Calculated properties

* InAs/In0.1875Al0.8125As0.125Sb0.875 heterojunction (substrate: In0.75Al0.25As(001)): HSE06 + SOC electron barrier from the first layer into the second 1.21 eV, hole barrier from the first layer into the second -0.329 eV, calculated first layer's gap 0.316 eV, calculated second layer's gap 1.20 eV
* Al2 Sc1 Zr5 [P4/mmm, #123]: r²SCAN (remark: the magnetic order is undecided) largest atomic moment 0.18 μB, magnetisation 0.04 T, size of the spin polarisation at Fermi level 9 %
* B3 V1 W4 [P4/mbm, #127]: r²SCAN work of adhesion to Cu(001) by r2SCAN 4.14 J/m², wetting ratio with Cu(001) by r2SCAN 1.18
* hexagonal BN (0001)/antifluorite Mg2Si (111) interface: r2SCAN+rVV10 with HSE06 band edges valence offset (film less substrate) -3.71 eV, conduction offset (film less substrate) 1.27 eV